First-principles data

When Cs1 Mn1 O4 (I41/amd) is calculated with GGA-PBE, the total magnetic moment per atom is 0.0 Bohr magnetons per atom.
When sulvanite-type Cu3NbTe4 (P-43m) is calculated with HSE06, the total magnetic moment per atom is 0.0 Bohr magnetons per atom.